Calculations on TiCoSi (P-62m) with DFT (PBEsol) yield an E_f of -0.86 eV atom⁻¹.
Calculations on the (001) face of Y2Hf2N3 (C2/m) (16.4 Å thin film) with DFT (r2SCAN) yield a mean distance to the closest neighbouring atom of 2.228 angstrom, a distance between the top and bottom atomic planes of the slab of 14.57 angstrom and a smallest interatomic separation of 2.045 angstrom.
Calculations on Sb substituting for Ta in Hf2TaS4Te2 (P3m1) (1 in 4) with r2SCAN+D3(BJ) yield a DOS near EF (about ±0.4 eV) of 0.285 states/eV per atom.
Calculations on Cu substituting for Sn in rutile SnO2 (P42/mnm) (1 in 8) with r2SCAN+rVV10 yield a total spin magnetic moment of the cell of 1.033 μB and a largest on-site spin moment of 0.631 μB.